Computed values

## ordered Sn0.5Ge0.5S (P2_1/m)
r2SCAN+rVV10 shifted to the HSE06 gap results
calculated absorption onset relative to the band gap: 0.49 eV
E_onset (direct absorption, α = 10/μm): 2.20 eV
direct-transition absorption coefficient α(589 nm): 7.8 per μm
ideal solar conversion efficiency of a 0.5 micron thick PV cell without phonon-assisted absorption: 19.2 %

## RuKCl6 (R-3)
r2SCAN+rVV10 shifted to the HSE06 gap results
calculated absorption onset relative to the band gap: 0.03 eV
E_onset (direct absorption, α = 10/μm): 1.88 eV
direct-transition absorption coefficient α(589 nm): 30 per μm
ideal solar conversion efficiency of a 0.5 micron thick PV cell without phonon-assisted absorption: 25.8 %